When ZnGeO3 (space group Amm2) (+3% uniaxial strain along [010]) is calculated with rigid-ion Morse (force field), the atomic volume is 14.1 Å³/atom.